Task: estimate the DFT-PBEsol result for AlAg2 (space group Pmmn, #59) ((001) plane strained biaxially by -1%).
Answer: DOS near EF (about ±0.2 eV) 0.314 states/eV per atom, E(ε) − E(0) 1.500 meV per atom and mean biaxial stress (tension positive) -1.606 GPa

Q: What does DFT-HSE06 give for PdIr (space group I41/amd, #141)?
A: The DOS near EF (about ±0.2 eV) is 0.796 states/eV per atom, the mean magnitude of the group velocity on the Fermi surface is 5.089 10⁵ m/s, the modulus of rigidity (Hill average) is 124.4 GPa, the Young's modulus E in the Hill approximation is 326.7 GPa, the elastic modulus C11 is 416.9 GPa and the elastic modulus C12 is 234.3 GPa.

Q: What does r2SCAN+D3(BJ) give for Sn3S3Se2Te (space group P3m1)?
A: The DOS near EF (about ±0.2 eV) is 0.134 states/eV per atom.

Task: estimate the PBEsol+SOC result for Co5SnAs2 (space group Immm).
Answer: DOS near EF (about ±0.2 eV) 1.112 states/eV per atom, maximum site-projected spin moment 0.577 Bohr magnetons and maximum on-site orbital magnetic moment (absolute value) 0.056 Bohr magnetons

Task: estimate the BEEF-vdW result for GePtS2Te2 (space group P-3m1, #164) (constrained to the GeSnS2Te2 lattice).
Answer: DOS near EF (about ±0.2 eV) 0.370 states/eV per atom

Q: What does DFT (LDA) give for Sc4PSe3 (space group I4/mmm, #139)?
A: The DOS near EF (about ±0.2 eV) is 0.451 states/eV per atom.

Q: What does v2-sregTM give for CoIr8 (space group I4/mmm, #139)?
A: The DOS near EF (about ±0.2 eV) is 0.991 states/eV per atom.

Task: estimate the HSE06+D3(BJ) result for PS2 (space group P-3m1, #164) (constrained to the AsS2 lattice).
Answer: DOS near EF (about ±0.2 eV) 0.341 states/eV per atom and mean magnitude of the group velocity on the Fermi surface 6.980 10⁵ m/s

Q: What does DFT-HSE06 give for NiCo5Ru2 (space group I4/mmm, #139) (remark: doubtful: the cell isn't fully relaxed)?
A: The DOS near EF (about ±0.2 eV) is 0.378 states/eV per atom, the spin polarization ratio near the Fermi energy is -41.97 % and the maximum site-projected spin moment is 2.287 Bohr magnetons.

Q: What does v2-sregTM give for TiMo2Se6 (space group P3m1) (+3.6% shear strain between [1-100] and [11-20]) (remark: doubtful: the average over energy may be far from the value at the Fermi level itself, and can even change the other way)?
A: The DOS near EF (about ±0.2 eV) is 0.158 states/eV per atom.

Task: estimate the r2SCAN+rVV10 result for PdV4 (space group Fmmm, #69) (P = 12 GPa).
Answer: DOS near EF (about ±0.2 eV) 1.095 states/eV per atom

Q: What does DFT-r2SCAN give for UPt5Al2 (space group I4/mmm)?
A: The DOS near EF (about ±0.2 eV) is 0.615 states/eV per atom, the spin polarization ratio near the Fermi energy is 61.15 % and the maximum site-projected spin moment is 2.295 Bohr magnetons.

Task: estimate the rSCAN result for Ta2TiNb2C5 (space group R3m, #160) (P = 8 GPa).
Answer: DOS near EF (about ±0.2 eV) 0.289 states/eV per atom

Task: estimate the DFT-PBEsol result for LaSr5N4 (space group C2/m, #12) (remark: doubtful: the average over energy may be far from the value at the Fermi level itself, and can even change the other way).
Answer: DOS near EF (about ±0.2 eV) 0.315 states/eV per atom

Task: estimate the DFT (LDA) result for IrMg2Ca (space group Cmcm, #63).
Answer: DOS near EF (about ±0.2 eV) 0.411 states/eV per atom

Task: estimate the r2SCAN-L result for FeNiAl2 (space group P4/mmm).
Answer: DOS near EF (about ±0.2 eV) 0.525 states/eV per atom and mean magnitude of the group velocity on the Fermi surface 3.186 10⁵ m/s

Q: What does SCAN+rVV10 give for PbSi3 (space group Pmmn, #59)?
A: The DOS near EF (about ±0.2 eV) is 0.020 states/eV per atom.

Task: estimate the DFT-r2SCAN result for L12 Co3Nb (uniaxial [001] strain of +0.8%).
Answer: DOS near EF (about ±0.2 eV) 0.773 states/eV per atom, mean magnitude of the group velocity on the Fermi surface 2.930 10⁵ m/s, E(ε) − E(0) 0.601 meV per atom and axial stress under uniaxial loading (tensile positive) 2.246 GPa

Q: What does LAK give for Rh2IrSc (space group P4/mmm, #123)?
A: The DOS near EF (about ±0.2 eV) is 0.888 states/eV per atom and the mean magnitude of the group velocity on the Fermi surface is 4.147 10⁵ m/s.

Task: estimate the DFT (LDA) result for GaPu (space group R-3m, #166) (remark: not the ground state; doubtful: it relaxed to a cell whose proportions differ from the given one's by over 8%).
Answer: DOS near EF (about ±0.2 eV) 1.912 states/eV per atom, mean magnitude of the group velocity on the Fermi surface 1.911 10⁵ m/s, spin polarization ratio near the Fermi energy -21.05 %, maximum site-projected spin moment 0.732 Bohr magnetons and total-energy difference E − E_I4/mmm 68.96 meV per atom

Task: estimate the DFT-PBEsol result for MoPt2-type Ni2V ((001) plane strained biaxially by +3.6%).
Answer: DOS near EF (about ±0.2 eV) 0.959 states/eV per atom, mean magnitude of the group velocity on the Fermi surface 3.211 10⁵ m/s, E(ε) − E(0) 37.34 meV per atom and mean biaxial stress (tension positive) 14.15 GPa

Task: estimate the r2SCAN+rVV10 result for SnCd3Se3Te (space group Amm2, #38).
Answer: DOS near EF (about ±0.2 eV) 0.138 states/eV per atom

Q: What does DFT-HSE06 give for In3Ta5 (space group Cmmm, #65)?
A: The DOS near EF (about ±0.2 eV) is 0.422 states/eV per atom.

Task: estimate the DFT-PBEsol result for ZnWV (space group P3m1, #156) ((11-20) plane strained biaxially by +1%).
Answer: DOS near EF (about ±0.2 eV) 0.783 states/eV per atom, mean magnitude of the group velocity on the Fermi surface 2.986 10⁵ m/s, E(ε) − E(0) 3.375 meV per atom and mean biaxial stress (tension positive) 3.674 GPa